{"compound": "HF attack on a WO₂(OH)-OWO₂OH cluster representing WO₃ with W–O bond rupture in aqueous medium", "system": "4 further explicit waters, etchant at 1 mol/L, a path on which the metal first binds the new group", "method": "ωB97M-V/C-PCM//B3LYP-D4", "remark": "this method missed its lab check; the metal has fewer neighbors than in many solids, so may react far more easily than its film; the metal may hold too few waters; ωB97M-V's barriers on metals are below measured ones; forms with a further bridge, which can be much lower, were left out", "Gibbs energy barrier at 25 °C (largest rise from the reactants or any minimum reached first) [kJ/mol]": 57.5, "log10 of the Eyring rate per bond in s⁻¹ (25 °C, 1 mol/L of etchant)": 2.7}
{"compound": "hydroxylated wurtzite ZnO(0001) surface with 5.6 OH per nm² in bridge sites", "system": "Al atom (in C2H6Al; bonded to 2 C, and to 2 O of the surface) of reacted AlMe3 (split into C2H6Al (on O) and CH3 (on Zn)), coverage 0.92 per nm²", "method": "HSE06 ΔSCF on r²SCAN+rVV10 geometries", "remark": "its lab check passed, but had no case like this; the slab has an unscreened polarization field; the slab's own field lowers the top's lines by roughly 0.2 eV against the substrate's; its calibration, in a metal, may not carry over; other products may be lower", "core-level Al 2p3/2 binding energy (from the vacuum level of the adsorbate-free surface, calibrated to one measured line) [eV]": 76.00}
{"compound": "Zn adatom on free-standing monolayer 2H-WS₂", "method": "r²SCAN+rVV10", "remark": "not checked against measurements", "formation energy when neutral (from hcp Zn) [eV]": 1.51}
{"compound": "HBr adsorbed on AlN(0001), with three F for every four top Al atoms", "system": "coverage 1.00 per nm², intact", "method": "RPBE-D3//r²SCAN+rVV10", "remark": "not checked against measurements; the slab has an unscreened polarization field; at best metastable, as a reacted form is lower in r2SCAN+rVV10; a bond of the surface opens", "adsorption energy (negative if bound) [eV]": -1.03}
{"compound": "Ga₂O₃ (amorphous)", "system": "O atom (bonded to 3 Ga; 2.74 Å from the defect) at an O vacancy (charge +2; the missing O was bonded to 3 Ga; nearest metals Ga at 2.1 Å, Ga at 2.2 Å, Ga at 3.0 Å, Ga at 3.1 Å and Ga at 3.3 Å)", "method": "r²SCAN", "remark": "not checked against measurements; a learned potential made the glass; without the cell's charged background, about 0.2 eV higher per unit of positive charge; with the core hole its sign may differ", "initial-state O 1s binding-energy shift (relative to its element's mean in the defect-free film) [eV]": 0.62, "initial-state O 1s binding-energy shift (relative to the same atom without the defect) [eV]": 0.16}
{"compound": "H₂O₂* dissociation into OOH* + H* on the Mo(110) surface at an acac coverage of 2.3 nm⁻²", "system": "1.75 nm² cell, acac: acetylacetonate", "method": "rev-vdW-DF2", "remark": "this method missed its lab check on clean surfaces' barriers; the layer has a lower arrangement that the search missed; only an estimate, as no saddle converged; a reactant or product has no intact minimum; the clean surface's cell may differ in width; the clean surface's value is doubtful", "energy of the transition state less that on the clean surface, both relative to the gas [eV]": 0.45}
{"compound": "adsorbed Ni(CH₂CHCH₂)₂ on the Ni-terminated δ-phase Ni₂Si(100) slab (lattice parameters b < a < c) with a preadsorbed H coverage of 7.6 nm⁻²", "system": "1.05 nm² cell", "method": "optB88-vdW//rev-vdW-DF2", "remark": "the same calculation in rev-vdW-DF2 missed its lab check on clean surfaces", "adsorption energy (negative if bound) [eV]": -2.44}
{"compound": "Si₄₀C₄₄H₆₀ model of a-SiC:H at 42 at% H", "system": "reaction Si-H + H2S → Si-SH + H2 of one molecule with one Si-H bond, lowest found in a search over such bonds", "method": "r²SCAN on r²SCAN+rVV10 geometries", "remark": "the same calculation in r2SCAN+rVV10 missed its lab check on reaction energies; the glass is a bond-switching model", "reaction energy (from the free gas and the empty glass, with the by-product removed to the gas, negative if favourable) [eV]": -0.48}
{"compound": "CO dissociation to C* + O* on Al/Co-terminated CoAl(110) at 6.6 CO nm⁻² precoverage", "system": "0.91 nm² cell", "method": "r²SCAN+rVV10//rev-vdW-DF2", "remark": "the same calculation in rev-vdW-DF2 missed its lab check on clean surfaces' barriers; the layer rearranges into a higher form than its reference, and a lower one may exist; the slab's lower magnetic state isn't used", "activation barrier from the adsorbed reactant [eV]": 1.70, "energy of the transition state less that on the clean surface, both relative to the gas [eV]": 0.23}
{"compound": "dissociation of adsorbed H₂ into 2 adsorbed H on Al/Ir-terminated IrAl(110) precovered with CH₃ at 8.8 per nm²", "system": "1.02 nm² cell", "method": "rev-vdW-DF2", "remark": "this method missed its lab check on clean surfaces' barriers; the barrier may be too low, as DFT didn't follow the whole path; the clean surface's value is doubtful; it binds differently on the clean surface", "energy of the transition state less that on the clean surface, both relative to the gas [eV]": 1.22}
{"compound": "amorphous Si₂N₂O with NH₂, OH and NH surface densities of 1.7, 3.4 and 3.4 nm⁻², respectively", "system": "etch step (*O)Si(OH)3 + H2O(g) + H2O(g) → *OH + H2O(g) + Si(OH)4(g) (H2O breaking the last Si-O back bond, with a second H2O as the proton's relay; once the site has reacted with 2 H2O), at the Si that starts bonded to O at 1.62, O at 1.62, O at 1.63 and O at 1.63 Å, whose 1.62 Å bond breaks, 1.18 nm² cell", "method": "rev-vdW-DF2//r²SCAN+rVV10", "remark": "not checked against measurements; one patch of a glass that a learned potential made; one site of one small amorphous model; the surface is metastable, as it has a lower form", "co-adsorption energy of both molecules before reaction (negative if bound) [eV]": -1.15}
{"compound": "amorphous oxide of In and Zn in the atomic ratio 1:3", "system": "O atom (bonded to 1 In and 3 Zn; 2.73 Å from the defect) at two interstitial H from a split H2 (charge 0; as one H on metal and a hydroxyl; the metals nearest to either H are Zn at 1.6 Å, Zn at 1.7 Å, Zn at 2.5 Å, Zn at 2.5 Å and In at 2.7 Å)", "method": "LAK on r²SCAN geometries", "remark": "such values missed their lab check; a learned potential made the glass; includes a lasting rearrangement of the glass", "quadrupole coupling C_Q of ¹⁷O [MHz]": -1.01}
{"compound": "amorphous indium gallium zinc oxide with an atomic ratio of In:Ga:Zn = 2:3:1", "system": "Ga atom (neighbours O at 1.82, 1.84, 1.88 and 2.00 Å; nearest metal Ga at 3.01 Å; 4.82 Å from the defect) at an O vacancy (charge +1; the missing O was bonded to 1 In and 2 Ga; nearest metals Ga at 1.8 Å, In at 2.0 Å, Ga at 2.2 Å, Zn at 3.0 Å and In at 3.2 Å)", "method": "LAK on r²SCAN geometries", "remark": "not checked against measurements; a learned potential made the glass; the isotropic part lacks core polarization; this form is never the stable one in HSE06", "isotropic ⁶⁹Ga hyperfine coupling [MHz]": 53.3, "principal ⁶⁹Ga hyperfine value (smallest in size) [MHz]": 50.6, "principal ⁶⁹Ga hyperfine value (middle in size) [MHz]": 50.8, "principal ⁶⁹Ga hyperfine value (largest in size) [MHz]": 58.5}
{"compound": "aqueous cleavage of the Si-O bond of Si(CH₂CH₂CF₃)(OH)₂-OSiH₃ (a cluster model of a low-k film or a silane's monolayer) by HF", "system": "3 further explicit waters, etchant at 1 mol/L, associative path", "method": "PBE0-D3(BJ)/SMD//B3LYP-D4", "remark": "this method missed its lab check; the change with temperature is unreliable", "log10 of the Eyring rate per bond in s⁻¹ (80 °C, 1 mol/L of etchant)": 1.5}
{"compound": "reaction Rh(hfac)(CO)2* → Rh(hfac)(CO)* + CO* on Rh(100)", "system": "hfac: hexafluoroacetylacetonate", "method": "RPBE//rev-vdW-DF2", "remark": "this method puts whole depositions too far uphill", "reaction energy (each species adsorbed separately) [eV]": -0.20}
{"compound": "amorphous indium gallium zinc oxide with an atomic ratio of In:Ga:Zn = 2:1:2", "system": "O atom (bonded to 1 In and 3 Zn; 3.74 Å from the defect) at an O vacancy (charge +2; the missing O was bonded to 1 In, 1 Ga and 1 Zn; nearest metals Ga at 1.9 Å, Zn at 2.0 Å, In at 2.6 Å, Ga at 3.3 Å and Ga at 3.3 Å)", "method": "LAK on r²SCAN geometries", "remark": "such values missed their lab check; a learned potential made the glass; includes a lasting rearrangement of the glass", "quadrupole coupling C_Q of ¹⁷O [MHz]": 2.01}